Compound & Symmetry & System & Theory & Result \\
\hline
LaScPtFeZn4 & Amm2 & - & HSE06 & calculated band gap 0.00 eV \\
Sn$_{3}$As$_{4}$ & P$\bar{4}$3m & at 3 gigapascals & LDA & electron effective mass 0.23 m_e \\